Crystal	Symmetry	Method	Hole effective mass (harmonic mean over directions) [m₀]
Hg3Zn5S7Se	P3m1, No. 156	DFT (r2SCAN)	0.437
Ca2CdO3 (calcium cadmium oxide)	P-3m1, No. 164	PBEsol+D3(BJ)	0.775